Calculations on BaRhF$_5$ (No. 19) with r²SCAN yield a lattice vibrational free energy at 50 K of 50 meV atom⁻¹, a lattice vibrational free energy at 100 K of 47 meV atom⁻¹, a lattice vibrational free energy at 200 K of 33 meV atom⁻¹, a lattice vibrational free energy at 298 K of 10 meV atom⁻¹, a lattice vibrational free energy at 600 K of -99 meV atom⁻¹ and a lattice vibrational free energy at 1000 K of -302 meV atom⁻¹.
Calculations on Na$_3$Ca$_3$InP$_4$ (No. 186) with r²SCAN yield a lattice vibrational free energy at 50 K of 32 meV atom⁻¹, a lattice vibrational free energy at 100 K of 28 meV atom⁻¹, a lattice vibrational free energy at 200 K of 9 meV atom⁻¹, a lattice vibrational free energy at 298 K of -20 meV atom⁻¹, a lattice vibrational free energy at 600 K of -153 meV atom⁻¹ and a lattice vibrational free energy at 1000 K of -388 meV atom⁻¹.
Calculations on Ba4TeSe3 (Pmmm) with r²SCAN+rVV10 yield a lattice vibrational free energy at 50 K of 16 meV atom⁻¹, a lattice vibrational free energy at 100 K of 8 meV atom⁻¹, a lattice vibrational free energy at 200 K of -23 meV atom⁻¹, a lattice vibrational free energy at 298 K of -66 meV atom⁻¹, a lattice vibrational free energy at 600 K of -242 meV atom⁻¹ and a lattice vibrational free energy at 1000 K of -535 meV atom⁻¹.
Calculations on BaP (No. 189) with r²SCAN+rVV10 yield a lattice vibrational free energy at 50 K of 26 meV atom⁻¹, a lattice vibrational free energy at 100 K of 21 meV atom⁻¹, a lattice vibrational free energy at 200 K of -3 meV atom⁻¹, a lattice vibrational free energy at 298 K of -38 meV atom⁻¹, a lattice vibrational free energy at 600 K of -188 meV atom⁻¹ and a lattice vibrational free energy at 1000 K of -447 meV atom⁻¹.
Calculations on SrAg$_2$TiF$_8$ (No. 10) with r²SCAN yield a lattice vibrational free energy at 50 K of 42 meV atom⁻¹, a lattice vibrational free energy at 100 K of 38 meV atom⁻¹, a lattice vibrational free energy at 200 K of 20 meV atom⁻¹, a lattice vibrational free energy at 298 K of -7 meV atom⁻¹, a lattice vibrational free energy at 600 K of -132 meV atom⁻¹ and a lattice vibrational free energy at 1000 K of -355 meV atom⁻¹.
With r²SCAN, we obtain for SrAg$_2$V$_4$O$_{12}$ (No. 125) a lattice vibrational free energy at 50 K of 68 meV atom⁻¹, a lattice vibrational free energy at 100 K of 65 meV atom⁻¹, a lattice vibrational free energy at 200 K of 52 meV atom⁻¹, a lattice vibrational free energy at 298 K of 32 meV atom⁻¹, a lattice vibrational free energy at 600 K of -66 meV atom⁻¹ and a lattice vibrational free energy at 1000 K of -250 meV atom⁻¹.
With r²SCAN, we obtain for La$_7$Pd$_3$ (No. 186) a lattice vibrational free energy at 50 K of 12 meV atom⁻¹, a lattice vibrational free energy at 100 K of 2 meV atom⁻¹, a lattice vibrational free energy at 200 K of -34 meV atom⁻¹, a lattice vibrational free energy at 298 K of -83 meV atom⁻¹, a lattice vibrational free energy at 600 K of -275 meV atom⁻¹ and a lattice vibrational free energy at 1000 K of -591 meV atom⁻¹.
With r²SCAN+rVV10, we obtain for ordered MgTe$_{0.5}$Se$_{0.5}$ (No. 122) a lattice vibrational free energy at 50 K of 32 meV atom⁻¹, a lattice vibrational free energy at 100 K of 27 meV atom⁻¹, a lattice vibrational free energy at 200 K of 6 meV atom⁻¹, a lattice vibrational free energy at 298 K of -25 meV atom⁻¹, a lattice vibrational free energy at 600 K of -163 meV atom⁻¹ and a lattice vibrational free energy at 1000 K of -406 meV atom⁻¹.